(101) surface of α-cristobalite SiO2 with 4.9 Q³ silanols/nm², band of the Hf-O stretch of OH bonded to Hf (mixed with the bend of OH bonded to Hf; the 3rd highest in wavenumber of 3 such; 2 modes per cell) at the reacting site before the step Hf-O-H* + InMe3 → Hf-O-InMe2* + CH4 (earlier: HfCl4 binds at O-H and loses Cl as HCl, then H2O replaces the grafted group's Cl with OH, releasing HCl (three times)), 1.6 nm² cell / DFT (PBEsol) (remark: not checked against measurements) / IR band intensity per simulation cell (electric field along the surface normal) 2.5 km/mol